{"formula": "orthorhombic PtZn3", "sg": "Pmmn, No. 59", "case": "(100) slab, 8.7-Å-thick slab", "xc": "hybrid DFT (HSE06)", "remark": "doubtful: it includes the strain energy of another functional's geometry", "surface formation energy [J m⁻²]": 1.02}
{"formula": "trigonal Mg2CdZnSe4", "sg": "P3m1, No. 156", "case": "(11-20) slab, 10.4-Å-thick slab", "xc": "DFT (r2SCAN)", "surface formation energy [J m⁻²]": 0.40}
{"formula": "monoclinic LaTl5Te4", "sg": "C2/m, No. 12", "case": "(010) slab, 9.2-Å-thick slab", "xc": "PET-MAD-S 1.6 (machine-learned potential)", "surface formation energy [J m⁻²]": 0.33}
{"formula": "tetragonal Au4In2SnSb", "sg": "I4/mmm, No. 139", "case": "(100) slab, 11.2-Å-thick slab", "xc": "hybrid DFT (HSE06)", "remark": "doubtful: it includes the strain energy of another functional's geometry", "surface formation energy [J m⁻²]": 0.39}
{"formula": "Sc2MnRh3", "sg": "Cmmm", "case": "(010) surface, 19.7 Å film", "xc": "HSEsol", "remark": "doubtful: it includes the strain energy of another functional's geometry", "surface formation energy [J m⁻²]": 2.15}
{"formula": "MnFe3Co", "sg": "Imm2", "case": "(100) surface, 6.0 Å film", "xc": "DFT (LDA)", "remark": "doubtful: it includes the strain energy of another functional's geometry", "surface formation energy [J m⁻²]": 3.85}
{"formula": "tetragonal MgAgSn", "sg": "I4/mmm, No. 139", "case": "(110) slab, 6.8-Å-thick slab", "xc": "DFT (LDA)", "remark": "doubtful: it includes the strain energy of another functional's geometry", "surface formation energy [J m⁻²]": 0.95}
{"formula": "CaHgI2", "sg": "R-3m", "case": "(11-20) surface, 15.4 Å film", "xc": "PET-OMat-S (machine-learned potential)", "surface formation energy [J m⁻²]": 0.15}
{"formula": "CaPdGa2Ge", "sg": "I4mm", "case": "(100) surface, 4.1 Å film", "xc": "hybrid DFT (HSE06)", "remark": "doubtful: it includes the strain energy of another functional's geometry", "surface formation energy [J m⁻²]": 0.99}
{"formula": "Ti4Ta2C5", "sg": "C2/m", "case": "(110) surface, 8.8 Å film", "xc": "DFT (PBEsol)", "surface formation energy [J m⁻²]": 3.23}
{"formula": "tetragonal ordered In0.6Al0.4Sb", "sg": "I-4m2, No. 119", "case": "(100) slab, 9.0-Å-thick slab", "xc": "DFT (PBEsol)", "surface formation energy [J m⁻²]": 0.50}
{"formula": "Gd2Te3", "sg": "Pnma", "case": "(100) surface, 11.9 Å film", "xc": "DFT (r2SCAN)", "surface formation energy [J m⁻²]": 0.31}
{"formula": "tetragonal ScTiTaO6", "sg": "P4_2nm, No. 102", "case": "(100) slab, 7.1-Å-thick slab", "xc": "DFT (r2SCAN)", "surface formation energy [J m⁻²]": 1.18}
{"formula": "tetragonal TiNb", "sg": "P4/nmm, No. 129", "case": "(001) slab, 6.4-Å-thick slab", "xc": "DFT (r2SCAN)", "surface formation energy [J m⁻²]": 1.63}
{"formula": "monoclinic Sc2NiCu6", "sg": "C2/m, No. 12", "case": "(001) slab, 11.2-Å-thick slab", "xc": "hybrid DFT (HSE06)", "remark": "doubtful: it includes the strain energy of another functional's geometry", "surface formation energy [J m⁻²]": 1.37}
{"formula": "rhombohedral ordered ZnS0.5Te0.5", "sg": "R3m, No. 160", "case": "(11-20) slab, 6.1-Å-thick slab", "xc": "DFT (LDA)", "remark": "doubtful: it includes the strain energy of another functional's geometry", "surface formation energy [J m⁻²]": 0.42}